* Ti₆Al₇ in R3̄m: r2SCAN meta-GGA a 5.134 Å, lattice parameter c 27.39 Å
* Pt3CuAl6 in P3m1, (11-20) surface, 8.4 Å film: optB88-vdW (remark: doubtful) near-Fermi-level density of states (DOS, window half-width ≈ 0.2 eV) 0.372 states/eV per atom